| crystal | case | method | remark | defect density required to reduce the lattice thermal conductivity by 10% at room temperature [per cm³] | defect density required to reduce the lattice thermal conductivity by 50% at room temperature [per cm³] |
|---|---|---|---|---|---|
| bixbyite In2O3 | Y on the In site (YIn), indium site of C2 point symmetry, charge q = +2, scattering from mobile carriers omitted | PBEsol (partly with r2SCAN force constants) + T-matrix and Boltzmann transport | the same calculation in r2SCAN missed its lab check on dopants that give free carriers; the defect's scattering is probably a little low | 5.4e+19 | 9e+20 |